HSE06 on r²SCAN geometries predicts that a Ga atom (bonded to 4 O at 1.82 to 1.88 Å) in amorphous InGaZnO4 generated with a cooling rate of 3 K/ps (defect-free, quenched sample 7) (remark: such values missed their lab check; a learned potential made the glass) has a C_Q (e²qQ/h) of ⁷¹Ga of 24.6 MHz.

HSE06 on r²SCAN geometries gives a Ga atom (bonded to 4 O; 3.96 Å from the defect) at an O vacancy holding one H (charge -1; as H on metal; the missing O was bonded to 1 In, 1 Ga and 2 Zn; nearest metals Ga at 1.5 Å, Zn at 1.9 Å, Zn at 2.6 Å, In at 2.7 Å and Ga at 3.6 Å) in amorphous indium gallium zinc oxide with an atomic ratio of In:Ga:Zn = 1:3:2 (remark: such values missed their lab check; a learned potential made the glass; it may ionize in a larger cell; metals trap two of the electrons, and in HSE06 such forms are almost never as stable as charge +1; the sign means little, as η is near 1) a C_Q (e²qQ/h) of ⁷¹Ga of 11.4 MHz.

LAK on r²SCAN geometries gives a Ga atom (bonded to 5 O at 1.85 to 2.04 Å) (the lower in coupling of 2 such) in amorphous indium gallium zinc oxide with an atomic ratio of In:Ga:Zn = 1:2:1 (defect-free, quenched sample 2) (remark: such values missed their lab check; a learned potential made the glass) a C_Q (e²qQ/h) of ⁷¹Ga of -5.0 MHz.

r²SCAN predicts that a Ga atom (bonded to 5 O; 2.32 Å from the defect) at interstitial H (charge -1; as a hydroxyl; nearest metals Ga at 2.3 Å, In at 2.4 Å, Zn at 2.7 Å, In at 2.7 Å and Zn at 2.8 Å) in amorphous indium gallium zinc oxide with an atomic ratio of In:Ga:Zn = 2:1:2 (remark: such values missed their lab check; a learned potential made the glass; it may ionize in a larger cell; metals trap two of the electrons, and in HSE06 such forms are almost never as stable as charge +1) has a C_Q (e²qQ/h) of ⁷¹Ga of -41.2 MHz and an asymmetry ηQ of the quadrupole coupling tensor of 0.42.

r²SCAN gives a Ga atom (bonded to 5 O; 2.68 Å from the defect) at an O vacancy holding two H (charge 0; as two H on metals; the missing O was bonded to 3 Ga; nearest metals Ga at 1.6 Å, Ga at 1.8 Å, Ga at 2.7 Å, Ga at 2.8 Å and Ga at 3.4 Å) in amorphous Ga2O3 (remark: such values missed their lab check; a learned potential made the glass) a C_Q (e²qQ/h) of ⁷¹Ga of 44.4 MHz and an asymmetry ηQ of the quadrupole coupling tensor of 0.37.

HSE06 on r²SCAN geometries predicts that a Ga atom (bonded to 4 O; 3.59 Å from the defect) at an O vacancy holding two H (charge 0; as two H on metals; the missing O was bonded to 2 Ga and 1 Zn; nearest metals Ga at 1.9 Å, Zn at 1.9 Å, Ga at 2.2 Å, Ga at 2.8 Å and In at 3.6 Å) in amorphous In-Ga-Zn oxide (In:Ga:Zn = 2:1:1) (remark: such values missed their lab check; a learned potential made the glass; includes a lasting rearrangement of the glass; the sign means little, as η is near 1) has a C_Q (e²qQ/h) of ⁷¹Ga of 23.7 MHz.

r²SCAN predicts that a Ga atom (bonded to 4 O at 1.80 to 1.86 Å) (the lower in coupling of 2 such) in a-GaZnO (Ga:Zn = 1:1) (defect-free, quenched sample 1) (remark: such values missed their lab check; a learned potential made the glass) has a C_Q (e²qQ/h) of ⁷¹Ga of -18.0 MHz and an asymmetry ηQ of the quadrupole coupling tensor of 0.33.

HSE06 on r²SCAN geometries predicts that a Ga atom (bonded to 4 O at 1.80 to 1.87 Å) in amorphous In-Ga-Zn oxide (In:Ga:Zn = 2:2:1) (defect-free, quenched sample 4) (remark: such values missed their lab check; a learned potential made the glass) has a C_Q (e²qQ/h) of ⁷¹Ga of 14.2 MHz.

HSE06 on r²SCAN geometries gives a Ga atom (bonded to 4 O; 3.67 Å from the defect) at interstitial H (charge +1; as a hydroxyl; nearest metals Zn at 2.5 Å, In at 2.5 Å, Zn at 2.7 Å, In at 2.8 Å and Ga at 3.5 Å) in amorphous indium gallium zinc oxide with an atomic ratio of In:Ga:Zn = 3:1:2 (remark: such values missed their lab check; a learned potential made the glass; includes a lasting rearrangement of the glass) a C_Q (e²qQ/h) of ⁷¹Ga of 13.2 MHz.

HSE06 on r²SCAN geometries predicts that a Ga atom (bonded to 5 O at 1.84 to 2.07 Å) in a-InGaO (In:Ga = 3:1) (defect-free, quenched sample 2) (remark: such values missed their lab check; a learned potential made the glass) has a C_Q (e²qQ/h) of ⁷¹Ga of -15.9 MHz.

r²SCAN with semicore states predicts that a Ga atom (bonded to 5 O at 1.85 to 2.12 Å) in amorphous indium gallium zinc oxide with an atomic ratio of In:Ga:Zn = 1:4:1 (defect-free, quenched sample 2) (remark: such values missed their lab check; a learned potential made the glass) has a C_Q (e²qQ/h) of ⁷¹Ga of 11.8 MHz.

LAK on r²SCAN geometries predicts that a Ga atom (bonded to 5 O; 3.71 Å from the defect) at an O vacancy (charge +2; the missing O was bonded to 2 Ga and 1 Zn; nearest metals Ga at 2.0 Å, Zn at 2.4 Å, Ga at 2.9 Å, Ga at 3.0 Å and Ga at 3.1 Å) in a-GaZnO (Ga:Zn = 5:1) (remark: such values missed their lab check; a learned potential made the glass; includes a lasting rearrangement of the glass) has a C_Q (e²qQ/h) of ⁷¹Ga of -10.8 MHz.

r²SCAN predicts that a Ga atom (bonded to 5 O; 3.12 Å from the defect) at interstitial H (charge -1; as a hydroxyl; nearest metals Ga at 2.5 Å, Ga at 2.5 Å, Ga at 2.5 Å, In at 2.5 Å and Ga at 3.1 Å) in amorphous In-Ga oxide (In:Ga = 1:1) (remark: such values missed their lab check; a learned potential made the glass; metals trap two of the electrons, and in HSE06 such forms are almost never as stable as charge +1; includes a lasting rearrangement of the glass) has a C_Q (e²qQ/h) of ⁷¹Ga of -13.5 MHz and an asymmetry ηQ of the quadrupole coupling tensor of 0.49.